Computed values

YLuTa2N4O2 [Fmm2] / LC-ωPBE / strong-absorption onset (α = 10 μm⁻¹): 6.854 eV / optical reflectance for 589 nm light: 15.76 % / real refractive index (589 nm): 2.317 / k at 589 nm: 0.000 / real refractive index (193 nm): 2.898 / k at 193 nm: 0.000
C2H8N2 [P2_1/c], at p = 1 GPa / TASK (remark: doubtful) / orientationally averaged effective hole mass (harmonic average): 1.242 m₀